Calculated properties

Crystal & Space group & Case & Theory & Remark & Result \\
\hline
C & Fd-3m & Ge on C's site next to interstitial C, in its lowest form at each charge & HSE06 & - & ΔV$_{rel}$ (q = -1, E$_F$ = E$_V$) 21.1 Å3; relaxation volume for q = -1, E$_F$ at the CBM 20.2 Å3; lower bound over defect orientations of the formation energy change per unit tensile biaxial strain in the (001) plane, charge -1, Fermi level at VBM -1303 meV/%; largest (most positive) strain derivative of the formation energy among defect orientations, (001) biaxial tension, charge state -1, Fermi level at the valence band maximum -658 meV/%; strain sensitivity of the defect formation energy under [110] uniaxial tensile stress, signed minimum over orientations (q = -1, Fermi level at VBM) -707 meV/%; strain coefficient of the formation energy (tension positive) for uniaxial loading along [110] with free lateral relaxation, most positive over orientations, charge -1, Fermi level at E$_V$ -275 meV/% \\
second transition state in the aqueous cleavage of the Si-O bond of SiF-O at a corner of the cube Si8O12, whose other corners bear H (a cluster model of SiO2) by HF with H3O⁺ & - & 3 further explicit waters, etchant at 1 mol/L, its parts already together, associative path; at this point: Si-O breaks and H transfer & B3LYP-D4/C-PCM & - & Si–O distance to the leaving group 1.886 Å; unsigned wavenumber of the imaginary mode 525 cm-1 \\
a-InGaO (In:Ga = 1:5) & - & O atom (bonded to 1 In and 2 Ga at 1.84 to 2.04 Å), quenched sample no. 3, free of defects & LAK on r²SCAN geometries & such values missed their lab check; a learned potential made the glass & oxygen-17 quadrupolar coupling C_Q 4.68 MHz \\
CuAu-I ordered In$_{0.5}$Ga$_{0.5}$As & - & Ga-site Pd ($\mathrm{Pd_{Ga}}$), ordered alloy, lowest-energy configuration for each charge state & HSE06 & the spin is unsure; not checked against measurements & lowest principal elastic dipole moment at charge -1 and E$_F$ = E$_v$ (positive sign: defect expands the lattice) -6.3 eV; middle eigenvalue of the elastic dipole tensor, charge state -1, E$_F$ at the valence band maximum (positive for lattice expansion) 1.1 eV; largest eigenvalue of the defect force-dipole tensor at charge -1, with the Fermi level at the valence band edge (positive when the defect expands the lattice) 1.1 eV \\
interstitial O in amorphous In-Ga oxide (In:Ga = 3:1) & - & at a site where it rests at charge 0 as a peroxide ion, with O bonded to In at 2.09 Å, In at 2.23 Å, and O bonded to In at 2.20 Å, In at 2.22 Å & HSE06 (relaxed in HSE06) & a learned potential made the glass; not checked against measurements, and a related check on crystals missed; one site in one model & effective U of the defect -0.98 eV \\
β-Si$_3$N$_4$(0001) (6.0 NH$_2$/nm², 6.0 NH/nm²) & - & C atom (in C8H21N3Ta; bonded to 3 H and C; one of 5 alike) of the adsorbed product of the step N-Ta(NtBu)(NEt2)2* + NH3 → N-Ta(NtBu)(NH2)(NEt2)* + HNEt2 (earlier: Ta(NtBu)(NEt2)3 binds at N-H and loses NEt2 as HNEt2), areal coverage of 0.67 per square nanometer & HSE06 ΔSCF on r²SCAN+rVV10 geometries & not checked against measurements; the product may have lower forms & core-level C 1s binding-energy shift (relative to C bonded to 3 H and C in gaseous Ta(NtBu)(NEt2)3, C-C 1.53 Å) -0.67 eV \\
O adatom on Hf/N-terminated HfN(100) & - & - & rev-vdW-DF2 & - & q$_{ads}$ (Bader) -1.12 e; adsorption-induced work function shift Δφ for a surface area of 1.03 nm² per adsorbate 0.95 eV; highest harmonic vibrational frequency of the adsorbate 791 cm-1 \\
gaseous ZnEt2(OH2) & - & name: aquadiethylzinc & G0W0@ωB97X-D3(BJ)//ωB97X-D3(BJ) & - & ionization energy of occupied level 1, counted from the highest, degenerate levels grouped 8.4 eV \\
ZnTe:Br (F-43m, N_Br = 2.8×10²⁰ cm⁻³, 1.56% of Te sites) & - & without spin-orbit coupling, r2SCAN+rVV10 cell size and shape kept as before doping, periodically spaced neutral dopants & TASK on r²SCAN geometries & not checked against measurements & no. of mobile electrons per dopant atom 1 \\
(100)-oriented TiN with 16.8 × 10¹⁴ hydrogen atoms/cm² added to its bare surface & - & recoil ejection of NH3 from the surface, 1.636 eV center-of-mass recoil of NH$_3$ along the outward normal, with its N atom 0.49 Å below the highest atom and 1 N-Ti bond to the substrate, cell area 0.71 nm², T = 0 K, one trajectory & r²SCAN molecular dynamics & may be off, as the trajectory didn't conserve energy well & displacement of the most displaced slab atom as the departing NH$_3$ clears the surface 0.17 Å \\
Al8SbAs7 & F-43m & Co on Al's site, an ordered alloy, on the 16e site with 3 As + 1 Sb neighbours at a mean 2.49 Å, with the pure elements as reservoirs & rev-vdW-DF2 with HSE06 band edges & not checked against measurements & defect formation energy with E$_F$ halfway between the VBM and CBM 2.06 eV; thermodynamically stable charge state at E$_F$ = E$_{VBM}$ + E$_g$/2 0.00 e \\
gas-phase silylation WH2Cp2 + SiHCl3 → WH(SiCl3)Cp2 + H2 & - & - & ωB97M-V//ωB97X-D3(BJ) & not checked against measurements & ΔH$_r$(T = 298 K) -73.4 kJ/mol; Gibbs free energy of reaction at 100 °C and 1 bar -52.5 kJ/mol; Gibbs free energy of reaction at 200 °C and 1 bar -46.7 kJ/mol; Gibbs free energy of reaction at 300 °C and 1 bar -41.2 kJ/mol; Gibbs free energy of reaction at 400 °C and 1 bar -35.9 kJ/mol \\
near-interface F-decorated C_Si defect in the polar-face SiO$_2$/4H-SiC stack & - & 0.8 Å deep in 4H-SiC, interface 1, Si-face (0001) 4H-SiC/SiO$_2$ & HSE06 & one site in one model; shallow levels aren't counted & trap charge state in equilibrium with E$_F$ at E$_v$ of 4H-SiC 1 e; equilibrium defect charge with E$_F$ aligned to the bottom of the conduction band of 4H-SiC 0.00 e \\
InAl3As4 & P-43m & Ti on Al's site, an ordered alloy & r²SCAN with HSE06 band edges & less sure for a partly filled d or f shell; this method missed its lab check & (+1/0) donor level above the valence band 0.86 eV; donor ionization energy (+1/0) 1.29 eV; acceptor ionization energy (0/-1) 1.69 eV; (0/-1) acceptor level below the conduction band 0.46 eV \\
clean Ru(0001) surface & - & band of the rock of CH3 bonded to N (2 modes per cell) at the reacting site after the step NMe2* → NMe* + CH3* (earlier: NMe2 is adsorbed alone), lateral cell size 1.0 nm² & rev-vdW-DF2 & not checked against measurements; the product may have lower forms & IR band intensity per simulation cell (electric field along the surface normal) 0.0 km/mol \\
amorphous InGaZnO$_4$ with no adsorbates & - & band of the antisymmetric deformation of CH3 bonded to two Zn (2 modes per cell) at the reacting site after the step AlMe2* → AlMe* + Me* (earlier: AlMe3 monomer dissociates at its bond to Me), lateral cell size 1.2 nm² & r²SCAN+rVV10 & not checked against measurements; one small patch, and a learned potential made the glass; the product may have lower forms & IR band intensity per simulation cell (electric field along the surface normal) 0.6 km/mol \\
α-quartz SiO$_2$(0001) with 9.7 geminal SiOH/nm² & - & band of the antisymmetric Si-O stretch of O bonded to two Si (one mode per cell) at the reacting site after the step O-H* + SiMe3(NMe2) → O-SiMe3* + HNMe2, lateral cell size 1.4 nm² & PBEsol & not checked against measurements; the product may have lower forms; rough, from few k-points & I$_{IR}$ per cell (in-plane, x + y) 120 km/mol \\
monoclinic ZrO$_2$(-111) hydroxylated to 4.5 bridged OH groups/nm² & - & Zr atom (in C2H6NZr; bonded to N, and to 4 O of the surface) of the adsorbed product of the step O-H* + (O)2Zr(NMe2)2* → (O)3Zr(NMe2)* + HNMe2 (earlier: Zr(NMe2)4 binds at O-H and loses NMe2 as HNMe2, then the grafted group loses NMe2 as HNMe2 to another O-H), areal coverage of 0.75 per square nanometer & HSE06 ΔSCF on r²SCAN+rVV10 geometries & its lab check passed, but had no case like this; its calibration, in a metal, may not carry over; the product may have lower forms; less sure for a transition metal in a compound & BE(Zr 3d5/2) relative to E$_{vac}$ of the surface prior to adsorption (single-line experimental calibration) 184.97 eV \\
amorphous Ga-Zn oxide (Ga:Zn = 5:1) & - & Ga atom (bonded to 5 O; 3.50 Å from the defect) at an O vacancy (charge 0; the missing O was bonded to 3 Ga; nearest metals Ga at 1.3 Å, Ga at 1.4 Å, Ga at 3.0 Å, Ga at 3.2 Å and Ga at 3.5 Å) & r²SCAN & not checked against measurements; a learned potential made the glass; includes a lasting rearrangement of the glass; with the core hole its sign may differ & Ga 1s binding energy shift without final-state effects, relative to the Ga average in the defect-free film -0.14 eV; initial-state gallium 1s core-electron binding energy minus that of the same atom without the defect 0.41 eV \\
OH-terminated GaN(0001) with H$_2$O replacing OH on one in four of the top Ga atoms & - & C atom (in C3H9Si; bonded to 3 H and Si; one of 3 alike) of reacted SiMe3Cl (split into C3H10OSi (with OH from the slab, with no bond to the surface) and Cl (on Ga)), areal coverage of 0.95 per square nanometer & r²SCAN+rVV10 & the slab has an unscreened polarization field; the surface is metastable, as it has a lower form; other products may be lower & C–H bond length 1.09 Å; C–Si bond length 1.86 Å; Δz above the uppermost heavy atom of the adsorbate-free surface 3.5 Å \\
the gas-phase dissociative electron attachment e⁻ + Y(OH)(OEt)2 → Y(OH)(OEt)⁻ + OEt & - & - & r²SCAN-D4//ωB97X-D3(BJ) & not checked against measurements; a structure keeps a stray imaginary mode & thermodynamic threshold (T = 0 K) 3.88 eV \\
alpha-Al2O3 & R-3c & Ga on Al's site next to interstitial Cu, charge 0, spin 1/2, about C3 symmetry, nucleus: O with 3 Al at 1.84 to 2.04 Å and 1 Ga at 1.92 Å, 1.92 Å from the atom with the most spin, mean of 3 alike & r²SCAN on HSE06 geometries & this charge is never the stable one & ¹⁷O C$_Q$ 2.68 MHz; site spin magnetisation (Voronoi-cell integration) 0.033 electrons \\
freestanding (100)-oriented film of rocksalt ZnO (Fm-3m, 8 cation layers thick) & - & double-sided adsorption, 2 HF per side per (2×2) cell of 36 Å² & r²SCAN on r²SCAN+rVV10 geometries & not checked against measurements; sensitive to the arrangement of H & abs. face-to-face vacuum-level offset 0.01 eV \\
wurtzite aluminium nitride & P6$_3$mc, hexagonal & Ga-vacancy pair ($\mathrm{Ga_{Al}}$–$\mathrm{V_{Al}}$), charge -3, atom: N with 3 Al at 1.78 to 1.80 Å, 2.1 Å from the defect & PBEsol ΔSCF on r²SCAN geometries & such values missed their lab check & E$_B$(N 1s) − E$_B$(N 1s, perfect crystal) -2.91 eV \\
Ir(111) with a quarter monolayer of O adsorbed at fcc hollows in a (2×2) pattern & - & Cl atom (bonded to Ta; Cl-Ta 2.34 Å) of intact adsorbed TaCl5, areal coverage of 0.98 per square nanometer & r²SCAN ΔSCF on r²SCAN+rVV10 geometries & not checked against measurements; at best metastable, as a reacted form is lower; a bond of the surface opens & ΔE$_B$(Cl 2p3/2) + Φ(adsorbate-free surface), relative to the average over 5 Cl bonded to Ta in gaseous TaCl$_5$ -2.78 eV; initial-state part of the Cl 2p3/2 shift (relative to Cl bonded to Ta in gaseous TaCl5, a mean over 5 such atoms, after adding the adsorbate-free surface's work function) -1.16 eV; final-state (screening) part of the Cl 2p3/2 shift (relative to Cl bonded to Ta in gaseous TaCl5, a mean over 5 such atoms, after adding the adsorbate-free surface's work function) -1.62 eV \\
reaction Sc(MeCp)3* → Sc(MeCp)2* + (MeCp)* on Al/Sc-terminated Al3Sc(111) precovered with 6.9 H per nm² & - & simulation cell of 2.03 nm² in the surface plane & r²SCAN+rVV10//rev-vdW-DF2 & the same calculation in rev-vdW-DF2 missed its lab check on clean surfaces' barriers; the barrier may be too high, as the path starts above the reactants' lowest state; the surface itself rearranges; the search may have missed a lower arrangement of the layer; no saddle was found on the path; the clean surface's value is doubtful & change in energy of the proposed path's highest point on going from the clean to the covered surface, both measured from the gas 0.18 eV \\
a-InZnO (In:Zn = 5:1) & - & In atom (bonded to 6 O; to 7 O without the defect; 2.91 Å from the defect) at interstitial H (charge +1; as a hydroxyl; nearest metals Zn at 2.5 Å, In at 2.6 Å, In at 2.7 Å, In at 2.9 Å and In at 3.1 Å) & r²SCAN & not checked against measurements; a learned potential made the glass; without the cell's charged background, about 0.2 eV higher per unit of positive charge; with the core hole its sign may differ & In 1s binding energy shift without final-state effects, relative to the In average in the defect-free film 0.16 eV; initial-state indium 1s core-electron binding energy minus that of the same atom without the defect -0.09 eV \\
ordered Hf$_{0.5}$Zr$_{0.5}$O$_2$ & Pc, monoclinic & Si-Ta pair ($\mathrm{Si_{Hf}}$–$\mathrm{Ta_{Hf}}$), ordered alloy, lowest-energy configuration for each charge state & DD-r²SCAN & its two charges lie on unlike sites or axes; not checked against measurements & (+1/-1) transition level above the valence band 5.30 eV; pressure coefficient of the energy separation from the VBM up to the (+1/-1) level 15 meV/GPa; shift per unit pressure of the (+1/-1) trap depth measured from the conduction band edge, E$_C$ − E$_T$ -1 meV/GPa \\
H-terminated Si$_{0.5}$Ge$_{0.5}$(100)-(2×1) with one H per dimer atom & - & etch step (*Ge)(*GeH)(*Si)SiH + F2(g) → (*Ge)(*GeH)SiHF + *SiF (F2 breaking the Si-Si back bond), Si site with initial bond lengths Si–H 1.49 Å, Si–Si 2.36 Å, Si–Ge 2.40 and 2.45 Å, cleavage of the 2.36 Å bond, 1.22 nm² surface cell & HSE06-D3(BJ)//r²SCAN+rVV10 & its k-points omit Γ, so the gap may be too wide; one random arrangement of the alloy & computed thin-slab bandgap (before the etch step, surface states included) 2.07 eV; highest occupied level of the slab relative to the vacuum level before reaction -5.26 eV; slab LUMO energy vs. vacuum before the reaction step -3.19 eV; computed HOMO–LUMO gap of the thin slab after the step (including surface states, any gaseous product removed) 2.15 eV; highest occupied eigenvalue of the reacted slab, referenced to the vacuum level, with no gas-phase products present -5.56 eV; vacuum-referenced energy of the slab's lowest unoccupied state after reaction and desorption of any volatile product -3.41 eV \\
Al$_2$O$_3$ layer on the (0001) surface of GaN & - & O atom (bonded to 2 Al at 1.85 to 1.90 Å and 1 Ga at 1.92 Å; 4.5 Å from the defect's centre; 0.8 Å into the amorphous Al2O3 from the interface at the Ga face (0001) of GaN) at an N vacancy (charge +1; 1.5 Å into the GaN from the interface at the Ga face (0001) of GaN) in a stack & r²SCAN ΔSCF on HSE06 geometries & atoms' shifts narrowly missed their lab check; one small model of the interface; the glass has partly ordered; includes a wider rearrangement of the stack; atoms move off their sites & defect-induced shift in the O 1s binding energy of the same atom 0.09 eV \\
hydroxylated monoclinic HfO2(-111), with 2.3 terminal OH and 2.3 bridging OH per nm² & - & Cl atom (bonded to Hf of the surface) of intact adsorbed SiMe2Cl2, coverage 0.76 per nm² & r²SCAN ΔSCF on r²SCAN+rVV10 geometries & its lab check passed, but had no case like this; partly dissociated, with a bond stretched by over 18%; at best metastable, as a reacted form is lower & BE(Cl 2p3/2) relative to E$_{vac}$ of the surface prior to adsorption (single-line experimental calibration) 203.17 eV \\
[Cu(iPr-amd)]2/NH$_3$ thermal ALD of Cu on Cu(111) & - & doses: 10 Pa for 2 s then 100 Pa for 10 s, with 5 s purges, iPr-amd: N,N'-diisopropylacetamidinate & a mean-field microkinetic model on r²SCAN+rVV10//rev-vdW-DF2 (worse than guessing on published processes) & this model missed its lab check; the precursor already loosens a ligand as it lands; the model has no sink for the precursor's carbon, so any that stays limits growth; unlimited, CVD-like growth from an endless supply of gas, with solid C favoured & net growth per cycle (GPC) of Cu at 300 °C 110000 atoms/nm²; net growth per cycle (GPC) of Cu at 400 °C 200000 atoms/nm² \\